thermal ALD of Rh on Rh(111) from Rh(cod)Cp, then chd, doses: 10 Pa for 2 s then 100 Pa for 10 s, with 5 s purges, chd: 1,3-cyclohexadiene, cod: 1,5-cyclooctadiene by a mean-field microkinetic model on r2SCAN+rVV10//rev-vdW-DF2 (worse than guessing on published processes) (remark: this model missed its lab check; the model has no sink for the precursor's carbon, so any that stays limits growth; the slab's lower magnetic state isn't used; no growth of Rh, with solid C favoured; that may be false, as this functional puts deposition too far uphill; not yet steady) => net Rh growth per cycle (200 °C) 0.0066 atoms/nm²
AB-type thermal ALD process (A = RhH(PF3)4, B = SiH2Cl2) for RhSi on Si-terminated RhSi(011) in the MnP structure (lattice constants b < a < c), doses: 10 Pa for 2 s then 100 Pa for 10 s, with 5 s purges by a mean-field microkinetic model on r2SCAN+rVV10//rev-vdW-DF2 (worse than guessing on published processes) (remark: this model missed its lab check; growth from the precursor alone may be false; no growth of RhSi; that may be false, as this functional puts deposition too far uphill) => net Rh growth per cycle (100 °C) 0.00 atoms/nm², net Si growth per cycle (100 °C) 0.00 atoms/nm²